tetragonal ordered In0.25Sc0.25Al0.5N (space group I-4m2, #119) was studied in SCAN (remark: doubtful: it includes the strain energy of another functional's geometry), where its enthalpy of formation equals -1.08 eV/atom. trigonal ordered ZnS0.5Se0.25Te0.25 (space group P3m1, #156) was studied in DFT (LDA) (remark: doubtful: it includes the strain energy of another functional's geometry), where its enthalpy of formation equals -0.68 eV/atom. rhombohedral ScPd2Ga4 (space group R-3m, #166) was studied in DFT-r2SCAN, where its elastic stiffness constant C33 equals 160.5 GPa, its elastic stiffness constant C44 equals 27.21 GPa, its Poisson's ratio (Hill) equals 0.361, its polycrystalline longitudinal sound velocity equals 4.569 km/s, its transverse elastic wave velocity in the polycrystal equals 2.133 km/s and its Debye temperature derived from elastic moduli equals 280.0 K. Sr2CdZnO2S2 (space group P3m1) (on the lattice of Ba2CdZnO2S2) was studied in rVV10, where its K_0 equals 36 GPa.